Simulation summary

α-cristobalite SiO2(101) surface with 2.4 OSi(CH3)3 and 2.4 OH groups per nm², N atom (in NH; bonded to H, and to C and Si of the surface; accepting an H bond from O, donating an H bond to O) of reacted NH (turned into CH4N (with CH3 from the slab, on Si)), at a coverage of 0.61/nm² by HSE06 ΔSCF on r2SCAN+rVV10 geometries (remark: its lab check passed, but had no case like this; one of several forms of this termination; other products may be lower) => binding energy E_b of the nitrogen 1s level with respect to the vacuum level of the surface without adsorbates (calibrated to one measured line) 403.56 eV
O vacancy plus F close to the interface between monoclinic-phase HfO2(001) and amorphous SiO2, 0.8 Å inside the m-HfO2 layer, measured from interface 2 by HISS (remark: one site in one model; the same calculation in HSE06 missed its lab check) => Fermi level above the monoclinic HfO2 VBM at which charge states +1 and 0 have equal formation energy 5.78 eV
a bilayer of WSSe (Se-W-S from the bottom) on WSSe (S-W-Se from the bottom) in AbA BcB stacking, under a vertical pressure of 2 GPa, sites lettered from the bottom, anions in capitals by HSE06 on r2SCAN+rVV10 geometries (remark: not checked against measurements) => valence band maximum at the Γ point with respect to the top-surface vacuum level -5.979 eV, VBM weight on layer 1 from the bottom 45 %, VBM weight on layer 2 from the bottom 55 %, vacuum-aligned CBM at K (top-side vacuum reference) -4.081 eV, proportion of the conduction-band-edge state localised in layer 1 from the bottom 100 %, proportion of the conduction-band-edge state localised in layer 2 from the bottom 0.00 %
indium zinc oxide (amorphous, 1 In per 2 Zn), non-defective by r2SCAN with semicore states (remark: such values missed their lab check; a learned potential made the glass) => maximum mean magnitude of the ⁶⁷Zn nuclear quadrupole coupling constant C_Q over 7 quenched samples 22.9 MHz, 1σ configurational spread of the mean ⁶⁷Zn quadrupole coupling magnitude C_Q among 7 quenched configurations 1.1 MHz
β-ZrF4(100) with one added ZrF4 unit, reaction Zr* + 4 F* + en(g) → ZrF4(en)(g) (en = ethylenediamine) at the added Zr atom (originally bonded to 6 F), 1.54 nm² cell by HSE06-D3(BJ)//r2SCAN+rVV10 (remark: not checked against measurements) => overall ΔE per removed atom -0.13 eV
gallium zinc oxide (amorphous, 1 Ga per 1 Zn), O atom (bonded to 2 Ga and 1 Zn; 2.92 Å from the defect) at an O vacancy (charge +2; the missing O was bonded to 2 Ga and 1 Zn; nearest metals Ga at 2.0 Å, Ga at 2.4 Å, Zn at 2.7 Å, Ga at 3.5 Å and Ga at 3.7 Å) by r²SCAN (remark: not checked against measurements; a learned potential made the glass; without the cell's charged background, about 0.2 eV higher per unit of positive charge; with the core hole its sign may differ) => O 1s BE shift (initial state only) vs. mean O BE of the defect-free film 0.32 eV, initial-state contribution to the O 1s binding energy shift, referenced to the same atom with no defect present 0.39 eV
WF6 on the pristine TiO2-terminated (001) surface of tetragonal SrTiO3, coverage 0.83 per nm², reacted: split into WOF5 (with O from the surface, on Ti) and F (on Sr and Ti), 1 W-F bond opened by HSE06-D3//r2SCAN+rVV10 (remark: not checked against measurements; the real surface's reconstruction is left out; other products may be lower) => reactive chemisorption energy, gas-phase reference (negative = exothermic) -3.25 eV
N on Ge's site with added H near the interface of pseudomorphic Si0.5Ge0.5 on Si(001), 3.1 Å into the Si0.5Ge0.5 from interface 1 by r²SCAN (remark: one site in one model; the passivant doesn't stay bonded at the defect; the same calculation in HSE06 missed its lab check) => (0/-1) charge transition level above the VBM of Si0.5Ge0.5 0.25 eV
the reaction Ir(C2H4)2(acac)(g) + N2H4(g) → Ir(s) + 5/2 C2H4(g) + 2 HCN(g) + 2 CO(g) + 7/2 H2(g), acac: acetylacetonate by RPBE//rev-vdW-DF2 (remark: this method missed its lab check, putting depositions too far uphill) => reaction energy without zero-point or thermal corrections 4.22 eV, free energy of reaction, ΔG_r, at 200 °C and a partial pressure of 1 bar for each gas -2.54 eV, free energy of reaction, ΔG_r, at 300 °C and a partial pressure of 1 bar for each gas -3.70 eV, free energy of reaction, ΔG_r, at 400 °C and a partial pressure of 1 bar for each gas -4.86 eV
pyridine adsorbed on GaN(0001), with H on three in four of the top Ga atoms, coverage 0.95 per nm², intact by r2SCAN+rVV10 (remark: not checked against measurements; the slab has an unscreened polarization field; at best metastable, as a reacted form is lower in r2SCAN+rVV10; a bond of the surface opens) => E_ads (negative for stable adsorption) -1.71 eV
clean GaAs(001)-β2(2×4), reaction Si2H6(g) → SiH3* + SiH3* (dissociative adsorption; SiH3 goes to the Ga atom and SiH3 to the As atom) at a threefold atom at the trench's edge and the dimer atom that it bears (bare Ga and bare As), slab model with a 2.55 nm² lateral cell by RPBE//r2SCAN+rVV10 (remark: r2SCAN+rVV10 missed its lab check on barriers) => barrier height referenced to the adsorbed state 1.31 eV, energy of the transition state above the separated reactants 1.57 eV, ΔE‡_rev 1.86 eV, max(E_j − E_i) over all states i and later states j of the reaction path 1.57 eV
(0001) face of beta-Si3N4 carrying 6.0 OH and 6.0 NH groups per square nanometer, etch step (*N)2(*NH)Si(OH) + HF(g) + HF(g) → (*N)(*NH)SiF(OH) + *NH + HF(g) (HF breaking the Si-N back bond (to *N), with a second HF as the proton's relay), simulation box with 1.50 nm² in-plane area by transition-state theory on RPBE//r2SCAN+rVV10 (remark: r2SCAN+rVV10 missed its lab check on barriers; a higher saddle may lie on the way; the saddle may be that of another motion; the surface is metastable, as it has a lower form) => log10 of the rate constant in s⁻¹ for reaction from the adsorbed state at 25 °C -10.2, log10 of the rate constant in s⁻¹ for reaction from the adsorbed state at 250 °C -0.5, log10 of the rate constant in s⁻¹ for reaction from the adsorbed state at 600 °C 4.6